Computed values

According to HSE06 ΔSCF on r2SCAN+rVV10 geometries, a surface Si atom (bonded to 3 O, and to N of the adsorbate; 1.5 Å below the adsorbate-free surface's top heavy atom) beside reacted atomic N (turned into CH3N (with CH3 from the slab, on Si)) on amorphous SiO2 with 4.1 Si-CH3 per nm² (coverage 0.69 per nm²) (remark: its lab check passed, but had no case like this; one small patch, and a learned potential made the glass; other products may be lower) has a binding energy E_b of the silicon 2p3/2 level with respect to the vacuum level of the surface without adsorbates (calibrated to one measured line) of 107.73 eV and a binding energy offset of the silicon 2p3/2 photoemission peak from the substrate's own peak of -0.37 eV.